At the r2SCAN level, orthorhombic MoCr5 (Cmmm) shows a net moment of 0.02 μB/atom.
According to r2SCAN, monoclinic BaPdIO6 (C2) has a mean spins with what they induce (Pd) of 1 μB.